Computed values

| Crystal | Symmetry | Case | Method | Remark | Result |
|---|---|---|---|---|---|
| rhombohedral Na2PbMnBr6 (sodium lead manganese bromide) | R3, #146 | Pb_{Br}^{×} (site 2 of 2), simulation box of 30 atoms | DFT (r2SCAN) | - | mean outward displacement of first-shell atoms from the defect site 0.575 Å; maximum host-atom displacement Δr_max 2.351 Å |
| hexagonal intermetallic Hf6GaBi2 | P-62m, #189 | - | SevenNet-l3i5 (machine-learned potential) | doubtful: it relaxed to a cell whose proportions differ from the given one's by over 8% | volume per atom 22.4 Å³ per atom |
| orthorhombic Ni2SnSb (nickel tin antimonide) | Pmmn, #59 | (001) surface, d_slab = 13.5 Å | DFT (LDA) | - | electron work function 4.60 eV |
| rhombohedral Sr2CuSi (strontium copper silicide) | R3m, #160 | - | DFT-PBEsol | - | mean density of states in a window of roughly ±0.2 eV centred on EF 0.743 states/eV per atom; average band velocity magnitude at EF 3.086 10⁵ m/s; GH 12.81 GPa; Hill-averaged Young's modulus 33.17 GPa; stiffness matrix element C11 67.76 GPa; stiffness matrix element C12 14.87 GPa |